Calculated properties

Formula, Symmetry, System, Theory, vF (Fermi-surface average) [×10⁵ m/s]
Ca2Na2O10Ta3, I4/mmm, r2SCAN lattice parameters and atomic positions, LAK, 6.48